Calculated properties

With revM06, we obtain for As_{Cd} in černýite (Cu2CdSnS4) (1 in 4) a calculated widest gap near the Fermi level of 0.501 eV and a calculated gap between filled and empty levels of 0.000 eV. As measured, undoped Cu2CdSnS4 (tetragonal, I-42m) has a band gap of 1.4 eV.
With r2SCAN+D3(BJ), we obtain for the (11-20) surface of TiAgIn (space group P63/mmc) (9.3 Å film) a work function of 4.49 eV.
With SevenNet-0 (machine-learned potential), we obtain for Hf2Mn3Ge (space group P63/mmc) (remark: without LO-TO splitting) a highest zone-center phonon of 290 cm-1.
With PET-MAD-S 1.6 (machine-learned potential), we obtain for Ag substituting for Mg (13-fold site) in Mg2Hf2Pt3 (space group R3m) (1 in 8) a substitution energy of 1.17 eV.
Calculations on the (110) surface plane of InGeI3 (space group Cmcm) (4.1 Å film) with LDA (remark: doubtful: the cell's symmetry or starting geometry may have kept it from a lower structure) yield an electron affinity of 4.95 eV.
With r2SCAN, we obtain for LiLa2NbO6 (space group P21/c) (remark: doubtful) a hole mass (harmonic mean over directions) of 2.431 m_e.
Calculations on Lu substituting for Ba (site 3 of 3) in Ba4Ta2O9 (space group P63/m) (1 in 8) with SevenNet-l3i5 (machine-learned potential) yield a substitution energy of -0.35 eV.
Calculations on a neutral Pt vacancy in SrPtAuIn (space group R3m) (32-atom cell) with r2SCAN yield a density of states within about 0.4 eV of the Fermi level of 0.402 states/eV per atom.
With optPBE-vdW, we obtain for Bi substituting for Ge in Cu2GeS3 (space group Imm2) (1 in 5) a density of states within about 0.4 eV of the Fermi level of 0.305 states/eV per atom.
With r2SCAN, we obtain for TiNi8 (space group I4/mmm) a density of states within about 0.2 eV of the Fermi level of 0.855 states/eV per atom, a spin polarisation near the Fermi level of -62.44 % and a largest spin moment on one atom of 0.544 μB.
Calculations on the (110) surface plane of Rb2Te5 (space group C2/m) (6.7 Å film) with rMS-RPBEl yield an ionization potential of 3.70 eV.
With r2SCAN, we obtain for PtRh2CoAl4 (space group C2/m) a volume of 13.1 Å³/atom.
With HSE06, we obtain for the (11-20) surface plane of LaYSeS (space group R3m) (16.1 Å film) a work function of 2.40 eV.
With r2SCAN, we obtain for Fe8Co (space group I4/mmm) (remark: doubtful: it includes the strain energy of another functional's geometry) a formation energy of -0.04 eV/atom.
With HSE06, we obtain for a (0001)-oriented film of Fe2Co2Ge (about 12 Å thick (on the ordered crystal's own axes)) a work function of 3.77 eV.
With r2SCAN, we obtain for a neutral In vacancy in ScZr2InN (space group P4/mmm) (30-atom cell) a mean outward shift of the defect site's first shell of neighbours of 0.004 Å and a largest shift of a host atom of 0.191 Å.
Calculations on a vanadium substitutional on In in In2Si2O7 (space group C2/m) (1 in 6) with PBEsol yield a net spin moment of the cell of 2 μB and a largest spin moment on one atom of 1.602 μB.
With r2SCAN, we obtain for the (110) surface plane of LaNiGe2 (space group Pnma) (9.0 Å film) a mean distance to the nearest neighbour of 2.505 Å, a distance between the film's outermost nuclei of 8.474 Å and a shortest distance between two atoms of 2.334 Å.
With HSE06, we obtain for Ru substituting for Ni (next to 3 Ge, 3 Ni, 1 Pt and 3 Si) in Pt3Ni5Ge3Si5 (space group Cm) (1 in 10) a density of states within about 0.4 eV of the Fermi level of 0.217 states/eV per atom.
With vdW-DF3-opt2, we obtain for the (100) surface plane of Pd2Au6Al (space group C2/m) (7.0 Å film) a work function of 5.26 eV.
With LDA, we obtain for neutral Vac_{Te} (site 2 of 2) in a sheet of SiTe2 (24-atom cell) an ionization potential of 5.26 eV.
With PBEsol, we obtain for the (100) surface plane of BaSr2RhO5 (space group Immm) (7.6 Å film) a density of states within about 0.2 eV of the Fermi level of 0.433 states/eV per atom, a spin polarisation near the Fermi level of -83.82 % and a largest spin moment on one atom of 0.577 μB.
With DD-RSH-CAM, we obtain for RbCl2 (space group I4/mmm) a calculated widest gap near the Fermi level of 5.166 eV and a calculated gap between filled and empty levels of 5.166 eV.
Calculations on the (010) surface plane of La2GaAl5 (space group Amm2) (16.5 Å film) with HSEsol+SOC yield a work function of 3.53 eV.
Calculations on neutral Vac_{Ge} in Nb6PtGe (space group Pm-3) (32-atom cell, from the pure elements) with r2SCAN+SOC yield a formation energy of 3.72 eV.
Calculations on P_{O} (site 1 of 2) in CdBi2PbO6 (space group R3) (1 in 24) with HISS yield a calculated widest gap near the Fermi level of 1.746 eV, a calculated gap between filled and empty levels of 1.746 eV, a net spin moment of the cell of 1 μB and a largest spin moment on one atom of 0.472 μB.
Calculations on La substituting for Ba in Ba2WInO6 (space group Fm-3m) (1 in 8) with HSE06 (remark: doubtful: the cells may be in different spin or electronic states, so their differences needn't come from the stated change) yield a density of states within about 0.4 eV of the Fermi level of 0.484 states/eV per atom.
Calculations on Hf_{Ti} in Ti3Ni (space group Pm-3n) (1 in 24) with vdW-DF3-opt2 yield a density of states within about 0.4 eV of the Fermi level of 1.335 states/eV per atom.
Calculations on Cd_{Au} in KAuC2 (space group P4/mmm) (1 in 8) with HSE06 (remark: doubtful) yield a substitution energy of 1.78 eV.
Calculations on Hf_{Pd} in orthorhombic PdSe2 (1 in 8) with SevenNet-l3i5 (machine-learned potential) yield a substitution energy of -1.82 eV.
With HSE06, we obtain for the (110) surface plane of SrAuAg (space group Pnma) (7.9 Å film) a density of states within about 0.2 eV of the Fermi level of 0.375 states/eV per atom.
With HSE06, we obtain for a sheet of 2H-WTe2 (space group P63/mmc) (1 layer) an electron affinity of 3.55 eV.